Calculations on the •Si≡Si3 defect near the Al2O3/Si(001) interface (0.5 Å into the Si from interface 2, the lower (001) face of Si against Al2O3, total charge 0, reaction: Si-F + H2O → Si-OH + HF) with r²SCAN (remark: one path at one site in one model; not checked against measurements) yield an E(initial) w.r.t. isolated passivated site (q = 0) + gas-phase H2O of -0.36 eV, a TS energy vs. isolated neutral passivated site + H2O(g) of 1.00 eV and an EFS relative to isolated neutral passivated site + H2O(g) of 0.00 eV.

With r2SCAN+rVV10, we obtain for Ge dangling bond back-bonded to two Ge and one O near the GeO2/Ge(001) interface (0.9 Å into the Ge from interface 1, total charge 0, reaction: among the atoms of Ge-Cl + H2O, a step that breaks Ge-Cl and O-H and forms Ge-O, Ge-Cl, Ge-O and O-H) (remark: one path at one site in one model; may include a change elsewhere in the stack; not checked against measurements) an E(initial) w.r.t. isolated passivated site (q = 0) + gas-phase H2O of -0.58 eV and an EFS relative to isolated neutral passivated site + H2O(g) of -0.77 eV.

With r²SCAN, we obtain for an interfacial Si dangling bond with two Si and one Ge neighbours at HfO2/SiO2 on Si0.75Ge0.25(001) coherently strained to Si (0.4 Å into the Si0.75Ge0.25 from interface 1, the upper (001) face of Si0.75Ge0.25 against SiO2, total charge 0, reaction: Si-H + H2O → Si-OH + H2) (remark: one path at one site in one model; not checked against measurements) an E(initial) w.r.t. isolated passivated site (q = 0) + gas-phase H2O of -1.64 eV.